Calculated properties

crystal	space group	system	method	Pd magnetic moment in the lowest-energy configuration [μ_B]	relaxation volume Ω_rel of the lowest-energy state [Å³]	shortest Pd-B distance in the lowest-energy state [angstrom]
NbB2	P6/mmm, #191	Pd_i migration	r2SCAN	0	23.6	2.01